{"formula": "indium gallium aluminum phosphide InGaAl3P5", "sg": "Imm2, No. 44", "case": "(010) slab, t_film = 7.8 Å", "xc": "HSE06 hybrid DFT", "electron affinity [eV]": 4.03}